Calculated properties

crystal	symmetry	case	functional	result
YSc<sub>4</sub>N<sub>5</sub>	I4/m	-	PET-MAD-S 1.6 (machine-learned potential)	shear modulus (Hill average) 151.3 GPa; Young's modulus (Hill average) 354.3 GPa; elastic constant C11 383.4 GPa; elastic constant C12 77.86 GPa; elastic constant C13 79.55 GPa; elastic constant C33 375.1 GPa
ScAlN<sub>2</sub>	P4/mmm	+0.8% equibiaxial strain in (100)	PBE+D2	energy relative to the unstrained cell 1.908 meV/atom; mean in-plane stress, positive in tension 3.969 GPa